First-principles data

compound & space group & case & method & remark & transverse Lorentz-force magnetoresistance Δρ/ρ (mean over three axes, B × MFP = 100 T nm) [%] & transverse Lorentz-force magnetoresistance Δρ/ρ (mean over three axes, B × MFP = 1000 T nm) [%] & orbital contribution to the longitudinal magnetoresistance at Bλ = 100 T nm, averaged over x, y and z [%] & orbital contribution to the longitudinal magnetoresistance at Bλ = 1000 T nm, averaged over x, y and z [%] \\
\hline
rock salt ZrC & Fm-3m, No. 225 & r2SCAN-relaxed structure & HSE06 + Boltzmann transport with a constant mean free path & not checked against measurements & 1.4 & 65 & 0.10 & 1.8 \\
Li2RhAl & F-43m, No. 216 & r2SCAN-relaxed structure & r2SCAN + Boltzmann transport with a constant mean free path & not checked against measurements & 0.66 & 22 & 0.22 & 5.2 \\
CaCdPb & P-62m, No. 189 & r2SCAN-relaxed structure & r2SCAN + spin-orbit coupling + Boltzmann transport with a constant mean free path & not checked against measurements & 1.4 & 62 & 0.48 & 12 \\
RbAu4In2 & I4/mcm, No. 140 & r2SCAN-relaxed structure & LAK + Boltzmann transport with a constant mean free path & not checked against measurements & 8.2 & 150 & 4.8 & 55 \\
MoP & P-6m2 & r2SCAN structure & r2SCAN + Boltzmann transport with a constant mean free path & not checked against measurements & 0.17 & 7.8 & 0.050 & 3.0 \\
LaMgRh & Pnma, No. 62 & relaxed using the r2SCAN functional, b the shortest axis and c the longest & PBEsol + Boltzmann transport with a constant mean free path & not checked against measurements & 3.9 & 63 & 1.7 & 28 \\
skutterudite LaOs4P12 & - & r2SCAN-relaxed structure & r2SCAN + Boltzmann transport with a constant mean free path & not checked against measurements & 0.78 & 31 & 0.49 & 22 \\
IrCuAl2 & Cmme, No. 67 & after r2SCAN structural relaxation, unit cell with a < c < b & r2SCAN + Boltzmann transport with a constant mean free path & not checked against measurements & 0.90 & 44 & 0.38 & 9.0 \\
Y2CH2 & P-3m1, No. 164 & r2SCAN-relaxed structure & PBEsol + Boltzmann transport with a constant mean free path & not checked against measurements & 0.76 & 55 & 0.20 & 7.9 \\
Rb4Au7Sn2 & R-3m & r2SCAN structure & PBEsol + Boltzmann transport with a constant mean free path & not checked against measurements & 2.4 & 51 & 1.5 & 34 \\
IrTe2 & C2/m, No. 12 & r2SCAN-relaxed structure, b < c < a & LAK + Boltzmann transport with a constant mean free path & not checked against measurements & 0.86 & 32 & 0.67 & 24 \\
ScGe & Cmcm & r2SCAN structure, axes c < a < b & HSE06 + Boltzmann transport with a constant mean free path & not checked against measurements & 0.58 & 26 & 0.33 & 14 \\
SrAuCd & Pnma, No. 62 & relaxed using the r2SCAN functional, b the shortest axis and c the longest & PBEsol + Boltzmann transport with a constant mean free path & not checked against measurements & 2.9 & 59 & 1.5 & 22 \\
CsCl-type CaPd & - & r2SCAN-relaxed structure & r2SCAN + spin-orbit coupling + Boltzmann transport with a constant mean free path & not checked against measurements & 1.1 & 40 & 0.049 & 0.60 \\
C14 Laves phase CsNa2 & P63/mmc & r2SCAN structure & HSE06 + Boltzmann transport with a constant mean free path & not checked against measurements & 3.2 & 73 & 0.92 & 11 \\
cubic ReO3 & - & r2SCAN-relaxed structure & LAK + Boltzmann transport with a constant mean free path & not checked against measurements & 0.35 & 12 & 0.086 & 1.9 \\
YGe3 & Cmcm, No. 63 & r2SCAN cell and atomic positions, with b > a > c & HSE06 + Boltzmann transport with a constant mean free path & not checked against measurements & 3.2 & 62 & 1.7 & 30 \\
Ni3Ti-type ZrPd3 & - & r2SCAN-relaxed structure & r2SCAN + Boltzmann transport with a constant mean free path & not checked against measurements & 0.79 & 33 & 0.16 & 4.5 \\
BaIr2P2 & I4/mmm, No. 139 & r2SCAN-relaxed structure & LAK + Boltzmann transport with a constant mean free path & not checked against measurements & 0.70 & 25 & 0.28 & 11 \\
B2 LaZn & - & r2SCAN-relaxed structure & LAK + Boltzmann transport with a constant mean free path & not checked against measurements; the lattice has imaginary phonons at 295 K in one or more functionals & 0.54 & 14 & 0.17 & 2.5 \\
Ca2Pd2In & C2/c, No. 15 & r2SCAN-relaxed structure, b < c < a & HSE06 + Boltzmann transport with a constant mean free path & not checked against measurements & 3.3 & 58 & 2.0 & 33 \\
SrAg2Ge2 & I4/mmm & r2SCAN structure & r2SCAN + Boltzmann transport with a constant mean free path & not checked against measurements & 0.70 & 23 & 0.28 & 11 \\
θ-CuAl2 & - & r2SCAN-relaxed structure & PBEsol + Boltzmann transport with a constant mean free path & not checked against measurements & 2.5 & 53 & 1.9 & 31 \\
RbC8 & Fddd & r2SCAN structure, axes a < b < c & r2SCAN + Boltzmann transport with a constant mean free path & not checked against measurements & 1.5 & 52 & 0.84 & 23 \\
Y2Al3Si2 & C2/m & r2SCAN structure, axes b < c < a & r2SCAN + Boltzmann transport with a constant mean free path & not checked against measurements & 1.4 & 45 & 0.96 & 32 \\
1T-NiTe2 & P-3m1, No. 164 & r2SCAN-relaxed structure & r2SCAN + Boltzmann transport with a constant mean free path & not checked against measurements; without dispersion, so weakly bound layers or chains may lie too far apart & 1.8 & 50 & 1.1 & 29 \\
CsCl-type ScAl & - & r2SCAN-relaxed structure & HSE06 + Boltzmann transport with a constant mean free path & not checked against measurements & 0.29 & 26 & 0.005 & 0.17 \\
LiRhIn2 & Fm-3m, No. 225 & r2SCAN-relaxed structure & HSE06 + Boltzmann transport with a constant mean free path & not checked against measurements & 0.50 & 16 & 0.24 & 9.5 \\
CaRh2Ge2 & I4/mmm, No. 139 & r2SCAN-relaxed structure & r2SCAN + spin-orbit coupling + Boltzmann transport with a constant mean free path & not checked against measurements & 0.49 & 14 & 0.14 & 6.3 \\
CaCuIn2 & Cmcm, No. 63 & after r2SCAN structural relaxation, unit cell with a < c < b & HSE06 + Boltzmann transport with a constant mean free path & not checked against measurements & 1.6 & 34 & 0.62 & 13 \\
Mg2Ir5GaB2 & P4/mbm, No. 127 & r2SCAN-relaxed structure & LAK + Boltzmann transport with a constant mean free path & not checked against measurements & 3.7 & 77 & 2.0 & 37 \\
CuAu-type NaBi & - & r2SCAN-relaxed structure & HSE06 + Boltzmann transport with a constant mean free path & not checked against measurements; without dispersion, so weakly bound layers or chains may lie too far apart; the lattice has imaginary phonons at 295 K in one or more functionals & 1.4 & 29 & 0.36 & 6.0 \\